{"compound": "4H-SiC", "space_group": "P63mc", "system": "B on C's site next to Be on Si's site, 4H polytype, charge -2, spin 1/2, on the hexagonal site of Si and the quasi-cubic site of C, about Cs symmetry, nucleus: Si with 3 C at 1.89 to 1.91 Å and 1 B at 1.91 Å, 1.91 Å from the atom with the most spin, mean of 2 alike", "method": "r²SCAN on HSE06 geometries", "net spin on the atom (in its Voronoi cell) [electrons]": 0.016}
{"compound": "polar orthorhombic hafnium oxide", "space_group": "Pca2₁", "system": "defect pair of interstitial H and Ta replacing Hf (Hᵢ–Ta_Hf), charge -3, spin 1/2, about C1 symmetry, nucleus: Hf with 8 O at 2.03 to 2.61 Å, 3.65 Å from the atom with the most spin", "method": "DD-PBE0 on HSE06 geometries", "remark": "the electron may be partly the host's own", "net spin on the atom (in its Voronoi cell) [electrons]": 0.005}